Simulation summary

- α-rubidium tetrafluoroaluminate(100) slab [P4/mbm, #127], 5.2 Å thick: r²SCAN (remark: doubtful: it includes the strain energy of another functional's geometry) surface energy 0.5 J/m2
- Al2PSb [R3m], (11-20) surface, 4.1 Å film: SCAN ionization energy 5.8 eV
- ordered Cd0.25Mg0.25Zn0.5O [Amm2, #38]: PBEsol mean electron effective mass 0.17 m_e
- ordered Sb2Se1.5Te1.5 [P-1, #2], neutral Sb vacancy defect (next to 2 Se and 4 Te), 30-atom simulation cell: r2SCAN+D3(BJ) calculated widest gap near the Fermi level 0.326 eV, calculated gap between filled and empty levels 0.000 eV; vs experiment: undoped Sb2Se1.5Te1.5 (alloy): optical gap = 0.09 eV (optical properties)